Within HSE06, Sb_S in Sc2CS in P6_3/mmc, #194 (substitution level 1/8) is found to have a DOS within ~0.4 eV of EF of 0.075 states/eV per atom.
Within PBEsol, the (010) facet of GaIn2P2As in Cm, #8 (8.2 Å thick layer) is found to have a conduction band minimum below the vacuum level of 3.97 eV.
Within r²SCAN+D3(BJ)-ATM, Ga substituting for In in a sheet of InS (1 in 18) (remark: doubtful: it includes the strain energy of another functional's geometry) is found to have a substitution energy of -0.05 eV.
Within PBEsol+DMFT, a neutral Ni vacancy (next to 12 Ni) in CoNi3 in P-6m2 (36-atom cell) is found to have a largest local d moment surviving at long times in the paramagnet of 1.019 μ_B and a largest equal-time local magnetic moment of any d shell of 1.685 μ_B.
Within r²SCAN+rVV10, the (110) facet of Ni2Pt2CoMn in P2/m, #10 (13.7 Å thick layer) is found to have a calculated E_gap of 0.00 eV.
As_Se (site 4 of 4) in W3TaS4Se4 in Cm, #8 (substitution level 1/8) was studied in HISS, where its DOS within ~0.4 eV of EF equals 0.181 states/eV per atom.
Within PET-MAD-S 1.6 (machine-learned potential), V_Rh^× (site 1 of 2) in PtRh2 in Pnma, #62 (rhodium-rich, 24 atoms/cell) is found to have a formation enthalpy of 1.56 eV.
AlGa3Sc2N6 in C2/m, #12 was studied in mBEEF, where its effective mass of electrons equals 0.61 m_0.
Within SCAN+rVV10, V_H^× (6-fold site) in Rb5H3Cl2 in C2/m, #12 (30-atom supercell, elemental reference states) (remark: doubtful: it includes the strain energy of another functional's geometry) is found to have a formation enthalpy of 0.96 eV.
Bi_Ta in WTaN2 in Cmc2_1, #36 (substitution level 1/8) was studied in optB88-vdW, where its DOS within ~0.4 eV of EF equals 0.361 states/eV per atom.
Pb_Li in RhLiNa2H6 in Fm-3m, #225 (substitution level 1/4) was studied in r2SCAN (remark: doubtful: the moment doesn't fit the electron count, so bands are partly filled on this k-mesh), where its net spin magnetization integrated over the cell equals 0.852 μ_B and its maximum spin magnetic moment on a single atom equals 0.200 μ_B.
Within HISS+SOC, an ultrathin sheet of ordered Sr0.5Ca0.5I2 in P2/m, #10 (1-layer) is found to have a calculated E_gap of 5.15 eV.